TlBa2RhNb2O9 in P-3m1; r2SCAN; net spin moment: 0.00 μB per atom
A-neodymia; HSE06 (remark: 4f moments left out); net spin moment: 0.00 μB per atom
Hf₃AgC₂ in P6₃/mmc; r2SCAN (remark: the magnetic order is undecided); net spin moment: 0.04 μB per atom
pyrochlore La₂Ir₂O₇; r2SCAN (remark: the magnetic order is undecided); net spin moment: 0.00 μB per atom
LaYCoAlO₆ in Pc; r2SCAN; net spin moment: 0.00 μB per atom
titanium diphosphate in P2₁/c; r²SCAN+rVV10; net spin moment: 0.00 μB per atom
SrAg₂O₄ in P4₂/mmc; r2SCAN; net spin moment: 0.00 μB per atom
Ba2PdGe3 in P6/mmm; r2SCAN; net spin moment: 0.00 μB per atom
W₂MnB₄ in Immm; r2SCAN; net spin moment: 0.00 μB per atom
Bi₂Se₂S in Pnma; r²SCAN+rVV10; net spin moment: 0.00 μB per atom
Cs₃AlP₂ in C2/m; r²SCAN+rVV10; net spin moment: 0.00 μB per atom
Mn₁₁ScGe₁₁O₃₃(BO₃) in P1; HSE06 (remark: the magnetic order is undecided); net spin moment: 0.08 μB per atom